Simulation summary

GaAl2PAs2 (P3m1), at 6 GPa by PBEsol → low-frequency dielectric constant 11.5
Pb2SnSSe2 (Immm), +1.5% uniaxial strain along [100] by r²SCAN+rVV10 (remark: doubtful: the gap is so narrow that the bands may be crossed or inverted) → theoretical min. direct gap 0.185 eV
VNbCN (P3m1) by PBE → atomic volume 10.1 Å3/atom
GeSc2Se2Te2 (I-4m2) by AM05 (remark: doubtful: the gap is so narrow that the bands may be crossed or inverted) → theoretical VBM–CBM gap 0.11 eV